Computed values

Q: What does DD-r2SCANH give for Ca2Cu4Te3Se (Cm, No. 8) (at a pressure of 3 GPa)?
A: The theoretical smallest direct gap is 1.773 eV.